| compound | system | method | remark | bond dissociation energy at 0 K [eV] |
|---|---|---|---|---|
| gas-phase dissociation AlMe2(iPr) → AlMe(iPr) + CH3 | - | PBE0-D3(BJ)//ωB97X-D3(BJ) | not checked against measurements | 3.36 |
| the gas-phase dissociation Ga(SMe)3 → Ga(SMe)2 + SMe | - | PBE0-D3(BJ)//ωB97X-D3(BJ) | not checked against measurements | 3.27 |
| the gas-phase dissociation SnCl3(OtBu) → SnCl2(OtBu) + Cl | - | r²SCAN-D4//ωB97X-D3(BJ) | not checked against measurements | 3.50 |
| (CH2SiH3)2 → CH2SiH3 + CH2SiH3 (gas phase) | parent molecule: 1,4-disilabutane | CCSD(T)//ωB97X-D3(BJ) | not checked against measurements | 3.52 |
| removal of NCO from gaseous Hf(NCO)2 to leave Hf(NCO) | - | ωB97M-V//ωB97X-D3(BJ) | not checked against measurements | 5.33 |
| WHCl3 + Cl channel of gas-phase WHCl4 dissociation | - | r²SCAN-D4//ωB97X-D3(BJ) | not checked against measurements | 3.08 |
| BH(NH2) + H channel of gas-phase BH2(NH2) dissociation | - | PBE0-D3(BJ)//ωB97X-D3(BJ) | not checked against measurements | 4.33 |
| gas-phase dissociation ZrCl2(OEt) → ZrCl2 + OEt | - | r²SCAN-D4//ωB97X-D3(BJ) | not checked against measurements; a structure keeps a stray imaginary mode | 5.09 |
| GaO + I channel of gas-phase GaOI dissociation | - | ωB97M-V//ωB97X-D3(BJ) | not checked against measurements | 2.37 |
| gas-phase dissociation PH2(NMe2) → PH2 + NMe2 | - | PBE0-D3(BJ)//ωB97X-D3(BJ) | not checked against measurements | 2.67 |
| WClBr + Cl channel of gas-phase WCl2Br dissociation | - | r²SCAN-D4//ωB97X-D3(BJ) | not checked against measurements; a ground state's spin is unsure | 4.51 |
| gas-phase dissociation Mo(NMe2)3 → Mo(NMe2)2 + NMe2 | - | ωB97M-V//ωB97X-D3(BJ) | not checked against measurements | 3.14 |
| the gas-phase dissociation FeCl → Fe + Cl | - | CCSD(T)//ωB97X-D3(BJ) | not checked against measurements; a ground state's spin is unsure | 3.45 |
| gas-phase dissociation AlMe2(O2CH) → AlMe(O2CH) + CH3 | - | ωB97M-V//ωB97X-D3(BJ) | not checked against measurements | 3.82 |
| the gas-phase dissociation AlCl2 → AlCl + Cl | - | CCSD(T)//ωB97X-D3(BJ) | not checked against measurements | 2.95 |
| BHI + H channel of gas-phase BH2I dissociation | - | PBE0-D3(BJ)//ωB97X-D3(BJ) | not checked against measurements | 4.24 |